Calculated properties

Ag1 Au1 Ba2 O4 (C2/m, #12) | r2SCAN+D4 | me* 0.71 m₀
As1 Sc2 Sn1 (R-3m, #166) | HISS (remark: without LO-TO splitting) | maximum zone-center phonon frequency (no LO-TO splitting) 278 cm-1
Al1 N3 Y2 (P-3m1, #164) | PBEsol | min. optical phonon freq. at Γ (imag. as negative) 125.4 cm-1
Cd1 Se3 Zn2 (P3m1, #156), pressurized to 1.5 GPa | HSE06 | computed electronic band gap 1.86 eV
In1 Ni1 Ti1 (P6₃/mmc, #194) | r2SCAN | density of states within about 0.2 eV of the Fermi energy 0.706 states/eV per atom | Drude plasma energy ħω_p averaged over directions 4.649 eV | ωp (basal plane) 2.833 eV | ωp ∥ c 6.985 eV | orientationally averaged ρλ figure of merit 10.10 10⁻¹⁶ Ω m² | (ρλ)_ab 24.33 10⁻¹⁶ Ω m²
Al2 C1 Ti6 (P-62m, #189), in the unit cell of Ti₆Ga₂C | HSE12s | computed electronic band gap 0.00 eV
TaSi3C4 (R3m) | mBEEF | formation enthalpy -0.11 eV atom⁻¹
Al1 Ni1 Ta4 (I422, #97), in the unit cell of Zr₄NiAl | r2SCAN | average nearest-neighbor distance ⟨dNN⟩ 2.754 Å | average Ta-site bond length (15 nearest neighbors) 3.232 Å
Bi1 Br1 O2 Pb1 (I4mm, #107) | r2SCAN | computed Eg^dir 2.426 eV; vs experiment: Bi1 Br1 O2 Pb1 (I4/mmm): band gap 2.47 eV
Ag2 Ru1 W1 (Cmcm, #63), in the unit cell of WRuIr₂ | PBEsol | average nearest-neighbor distance ⟨dNN⟩ 2.555 Å | average Ag-site bond length (12 nearest neighbors) 2.723 Å
TiPt2SSe5 (P3m1) | r2SCAN+D3(BJ) (remark: without LO-TO splitting) | maximum zone-center phonon frequency (no LO-TO splitting) 325 cm-1
Hf4Sn2Bi5Sb (Fmm2) | r2SCAN | formation enthalpy -0.17 eV atom⁻¹
Ag1 Al1 Co2 (P3m1, #156), under uniaxial strain of +2% in the [1-100] direction | SevenNet-l3i5 (machine-learned potential) | min. optical phonon freq. at Γ (imag. as negative) 58.24 cm-1
Ba1 Si1 Sn1 Zn2 (I4mm, #107) | SevenNet-0 (machine-learned potential) | formation enthalpy -0.35 eV atom⁻¹
S1 Se1 Te2 Zn4 (I-42m, #121) | HSE06 | orientationally averaged effective hole mass (harmonic average) 0.280 m₀
Cd3 Hg1 S2 Se2 (R3m, #160) | r2SCAN+D3(BJ)-ATM | volume per atom 26.9 A^3/atom